Calculated properties

[DD-PBE0 on HSE06 geometries] monoclinic hafnium(IV) oxide (space group P21/c, #14), Cu in an interstitial position adjacent to a substitutional Si impurity at the Hf site, charge +2, spin 1/2, about C1 symmetry, nucleus: Cu with 5 O at 1.91 to 2.24 Å, 1 Si at 2.52 Å and 1 Hf at 2.74 Å, part of the defect and with the most spin (remark: transition-metal guests' couplings missed their lab check; the orbital term is left out, and may be large): anisotropic part (A∥ − A_iso)/2 of the ⁶³Cu hyperfine interaction = -261 MHz
[PBEsol on HSE06 geometries] α-aluminum(III) oxide, Cu in an interstitial position adjacent to a substitutional N impurity at the O site, charge +3, spin 3/2, about C1 symmetry, nucleus: Cu with 5 O at 1.91 to 1.98 Å, 1 N at 1.93 Å and 1 Al at 2.28 Å, part of the defect, 1.93 Å from the atom with the most spin (remark: transition-metal guests' couplings missed their lab check; the orbital term is left out, and may be large): anisotropic part (A∥ − A_iso)/2 of the ⁶³Cu hyperfine interaction = -8.23 MHz
[PBEsol on HSE06 geometries] wurtzite zinc monoxide, substitutional Mg impurity at the Zn site adjacent to a substitutional Cu impurity at the Zn site, charge 0, spin 1/2, about C1 symmetry, nucleus: Cu with 4 O at 1.89 to 2.04 Å, part of the defect and with the most spin (remark: transition-metal guests' couplings missed their lab check; the orbital term is left out, and may be large): anisotropic part (A∥ − A_iso)/2 of the ⁶³Cu hyperfine interaction = 187 MHz